- CaY6ThCON6 (space group P4/mmm, tetragonal): r2SCAN+rVV10 density 6.32 g/cm^3, energy of cohesion 6.57 eV per atom, DOS(E_F) 0.125 per eV per atom
- Ga2TeSe (space group P6_3mc, hexagonal): r2SCAN+rVV10 density 5.23 g/cm^3, decomposition energy (negative if stable) 32 meV per atom, energy of cohesion 3.33 eV per atom
- Cs3Al12O5N9 (space group P-42m, tetragonal): r2SCAN+rVV10 density 3.01 g/cm^3, decomposition energy (negative if stable) 137 meV per atom, energy of cohesion 5.49 eV per atom, DOS(E_F) 0.12 per eV per atom
- TaRuBe2 (space group Fm-3m): r²SCAN density 10.60 g/cm^3, decomposition energy (negative if stable) 348 meV per atom, energy of cohesion 5.61 eV per atom, DOS(E_F) 0.32 per eV per atom